Computed values

Si(100)-(2×1), with one H on each dimer atom, reaction Si-H* + AlMe3 → Si-AlMe2* + CH4 (ligand exchange on a hydrogen-ended surface), 1.18 nm² cell | r2SCAN+rVV10 | transition-state interatomic distance of the H–C bond made in the reaction 1.55 Å | transition-state interatomic distance of the Al–Si bond made in the reaction 2.69 Å | R(Si-H) in the transition-state geometry, bond broken 1.85 Å | R(Al-C) in the transition-state geometry, bond broken 2.12 Å | lower bound on the imaginary frequency of the transition state 1098 cm-1
NH2/NH-terminated amorphous Si3N4 (4.3 NH2/nm², 4.3 NH/nm²), reaction N-H* + IMe → N* and (IMe·H)* (IMe = 1,3-dimethylimidazol-2-ylidene), simulation cell cross-section 1.16 nm² | r2SCAN+rVV10 (remark: one patch of a glass that a learned potential made; the slab has a lower form) | dTS(H–C) of the bond formed in the reaction 1.30 Å | N–H separation at the saddle point for the bond that breaks 1.42 Å | lower bound on the imaginary frequency of the transition state 873 cm-1 | ΔZPE‡ relative to the separated reactants -0.04 eV
bare TiN(100), reaction C6H9* + H2O → hexyne + OH* at a full inhibitor layer of 3-hexyne (bound by hexyne → C6H9* + ½ H2; 2.8 per nm²), 1.78 nm² cell | r2SCAN+rVV10 | dTS(H–C) of the bond formed in the reaction 1.52 Å | O–H separation at the saddle point for the bond that breaks 1.14 Å | smallest of the 3 scissile carbon–titanium bond distances at the transition state 2.56 Å | longest of the 3 scissile C–Ti bond lengths in the TS geometry 2.72 Å | lower bound on the imaginary frequency of the transition state 665 cm-1 | ΔZPE‡ relative to the separated reactants -0.01 eV
methyl-terminated amorphous SiO2 with residual OH (2.8 Si-CH3 and 1.4 OH per nm²), a model of SiOCH, reaction O-H* + RuCp2 → O-Ru(C5H5)* + CpH (RuCp2 = bis(cyclopentadienyl)ruthenium), simulation cell cross-section 1.45 nm² | r2SCAN+rVV10 (remark: one patch of a glass that a learned potential made; the slab may have a lower form) | dTS(H–C) of the bond formed in the reaction 1.35 Å | dTS(Ru–O) of the bond formed in the reaction 2.16 Å | O–H separation at the saddle point for the bond that breaks 1.26 Å | smallest of the 5 scissile ruthenium–carbon bond distances at the transition state 2.16 Å | longest of the 5 scissile Ru–C bond lengths in the TS geometry 3.09 Å | lower bound on the imaginary frequency of the transition state 1084 cm-1
β-Ga2O3(010), hydroxylated, terminal OH 5.8 nm⁻², bridging OH 5.8 nm⁻², reaction O-H* + O-GaMe2* → (O)2GaMe* + CH4 (later ligand exchange; following O-H* + GaMe3 → O-GaMe2* + CH4; the grafted Ga is bonded to one O and one OH of the surface), periodic surface cell, 1.37 nm² | r2SCAN+rVV10 | transition-state interatomic distance of the H–C bond made in the reaction 1.36 Å | transition-state interatomic distance of the Ga–O bond made in the reaction 2.08 Å | R(O-H) in the transition-state geometry, bond broken 1.27 Å | R(Ga-C) in the transition-state geometry, bond broken 2.22 Å | lower bound on the imaginary frequency of the transition state 1048 cm-1
non-crystalline InGaZnO4 with 6.9 surface OH per nm², reaction O-GaEt2* + H2O → O-GaEt(OH)* + C2H6 (co-reactant's ligand exchange; following O-H* + GaEt3 → O-GaEt2* + C2H6; the grafted Ga is bonded to two O of the surface), periodic surface cell, 1.16 nm² | r2SCAN+rVV10 (remark: one patch of a glass that a learned potential made) | transition-state interatomic distance of the H–C bond made in the reaction 1.33 Å | transition-state interatomic distance of the Ga–O bond made in the reaction 3.05 Å | R(O-H) in the transition-state geometry, bond broken 1.33 Å | R(Ga-C) in the transition-state geometry, bond broken 2.25 Å | lower bound on the imaginary frequency of the transition state 1011 cm-1
non-crystalline Al2O3 with 7.2 OH groups per square nanometre and Ru(EtCp) grafted onto O by reaction of 1,1′-diethylruthenocene with a surface O-H group (EtCpH eliminated), reaction Ru(EtCp)* + H2 → RuH* + EtCpH, simulation cell cross-section 1.11 nm² | r2SCAN+rVV10 (remark: a structure isn't fully relaxed; one patch of a glass that a learned potential made; the reference surface relaxed to a lower form; the slab has a lower form) | dTS(H–C) of the bond formed in the reaction 1.11 Å | dTS(Ru–H) of the bond formed in the reaction 1.55 Å | interatomic H–H distance at the TS for a bond that breaks 2.63 Å | lower bound on the imaginary frequency of the transition state 105 cm-1
otherwise H-covered 4H-SiC(0001) with bilayer steps, reaction C2H5* → H* + C2H4(g) (β-hydride elimination; the group's β H atom goes to the C atom that bore the alkyl) at two neighbouring atoms of a step's edge (C-C2H5 and C-H), 2.62 nm² cell | r2SCAN+rVV10 | transition-state interatomic distance of the H–C bond made in the reaction 2.20 Å | R(C-H) in the transition-state geometry, bond broken 1.30 Å | C-C distance at the transition state (a bond that the reaction breaks, shorter of two) 2.56 Å | C-C distance at the transition state (a bond that the reaction breaks, longer of two) 3.41 Å | lower bound on the imaginary frequency of the transition state 1154 cm-1
hydroxylated monoclinic HfO2(-111) surface with terminal and bridging OH densities of 2.3 and 2.3 nm⁻², respectively, reaction O-H* + HfCp(NMe2)3 → O-Hf(NMe2)3* + CpH (first ligand exchange), periodic surface cell, 1.31 nm² | r2SCAN+rVV10 | transition-state interatomic distance of the H–C bond made in the reaction 1.29 Å | transition-state interatomic distance of the Hf–O bond made in the reaction 2.03 Å | R(O-H) in the transition-state geometry, bond broken 1.39 Å | TS bond length r(Hf–C), shortest of 5 bonds broken in the reaction 2.68 Å | length of the longest of 5 scissile Hf–C bonds in the TS geometry 3.56 Å | lower bound on the imaginary frequency of the transition state 896 cm-1
bare Mo(110), reaction C4H7O* + H2O → butanal + OH* at a full inhibitor layer of butanal (bound by butanal → C4H7O* + ½ H2; 5.9 per nm²), 1.54 nm² cell | r2SCAN+rVV10 (remark: the reference surface relaxed to a lower form) | dTS(H–C) of the bond formed in the reaction 1.46 Å | O–H separation at the saddle point for the bond that breaks 1.18 Å | smallest of the 3 scissile oxygen–molybdenum bond distances at the transition state 2.16 Å | longest of the 3 scissile O–Mo bond lengths in the TS geometry 2.95 Å | lower bound on the imaginary frequency of the transition state 1176 cm-1 | ΔZPE‡ relative to the separated reactants -0.04 eV
AlN(0001) with 3/4 ML NH2 and 1/4 ML NH3 on the top-layer Al atoms, reaction N-H* + Mo(MeCp)(CO)2(NO) → N-Mo(CO)2(NO)* + MeCpH (Mo(MeCp)(CO)2(NO) = dicarbonyl(methylcyclopentadienyl)(nitrosyl)molybdenum), simulation cell cross-section 1.00 nm² | r2SCAN+rVV10 (remark: the polar slab has an unscreened field) | dTS(H–C) of the bond formed in the reaction 1.26 Å | dTS(Mo–N) of the bond formed in the reaction 2.39 Å | N–H separation at the saddle point for the bond that breaks 1.51 Å | lower bound on the imaginary frequency of the transition state 528 cm-1
amorphous WO3 with 4.1 OH/nm² (model of the native oxide on W), reaction O-H* + HfCp2Me2 → O-Hf(C5H5)2Me* + CH4 (HfCp2Me2 = bis(cyclopentadienyl)dimethylhafnium), simulation cell cross-section 1.46 nm² | r2SCAN+rVV10 (remark: one patch of a glass that a learned potential made) | dTS(H–C) of the bond formed in the reaction 1.54 Å | dTS(Hf–O) of the bond formed in the reaction 3.42 Å | O–H separation at the saddle point for the bond that breaks 1.11 Å | Hf–C separation at the saddle point for the bond that breaks 2.32 Å | lower bound on the imaginary frequency of the transition state 269 cm-1 | ΔZPE‡ relative to the separated reactants -0.03 eV
non-crystalline TiO2 with 4.1 surface OH groups per square nanometer, reaction O-H* + RuCpEt(CO)2 → O-RuEt(CO)2* + CpH (RuCpEt(CO)2 = dicarbonyl(cyclopentadienyl)(ethyl)ruthenium), simulation cell cross-section 1.46 nm² | r2SCAN+rVV10 (remark: one patch of a glass that a learned potential made) | dTS(H–C) of the bond formed in the reaction 1.31 Å | dTS(Ru–O) of the bond formed in the reaction 2.09 Å | O–H separation at the saddle point for the bond that breaks 1.29 Å | lower bound on the imaginary frequency of the transition state 968 cm-1
H/GaN(0001), with the reaction site excluded from the H coverage, reaction NH3(g) + CH3* → NH2* + CH4(g) (exchange with a surface group; the molecule's H atom bonds to the surface group's C atom, and the rest of the molecule stays on the surface) at a surface B atom next to Ga, 0.75 ML H coverage, H on an adjacent Ga, 1.05 nm² surface cell | r2SCAN+rVV10 | transition-state interatomic distance of the H–C bond made in the reaction 1.29 Å | R(N-H) in the transition-state geometry, bond broken 1.47 Å | R(B-C) in the transition-state geometry, bond broken 2.11 Å | lower bound on the imaginary frequency of the transition state 1138 cm-1
hydroxylated (-111) surface of monoclinic ZrO2, bearing 4.5 bridging OH groups per square nanometre, reaction O-H* + AlMe2Cl → O-AlMeCl* + CH4 (first ligand exchange), periodic surface cell, 1.33 nm² | r2SCAN+rVV10 | transition-state interatomic distance of the H–C bond made in the reaction 1.52 Å | transition-state interatomic distance of the Al–O bond made in the reaction 1.84 Å | R(O-H) in the transition-state geometry, bond broken 1.13 Å | R(Al-C) in the transition-state geometry, bond broken 2.19 Å | lower bound on the imaginary frequency of the transition state 1001 cm-1
bare Ru(0001), reaction C7H5O* + H2O → benzaldehyde + OH* at a full inhibitor layer of benzaldehyde (bound by benzaldehyde → C7H5O* + ½ H2; 2.5 per nm²), 1.57 nm² cell | r2SCAN+rVV10 | dTS(H–C) of the bond formed in the reaction 1.36 Å | O–H separation at the saddle point for the bond that breaks 1.33 Å | lower bound on the imaginary frequency of the transition state 1470 cm-1